Compound & Symmetry & System & Method & Density of states within about 0.2 eV of the Fermi level [states/eV per atom] \\
\hline
MgPtSi & P4/nmm & on the lattice of MgNiSi & DFT-LDA & 0.347 \\
Ta$_5$W & P4/mmm & - & GAM & 1.119 \\